{"formula": "Fe4Co", "sg": "I4/mmm", "case": "(110) surface plane", "xc": "r²SCAN", "adsorption energy of whole H2 in r2SCAN [eV]": -0.35}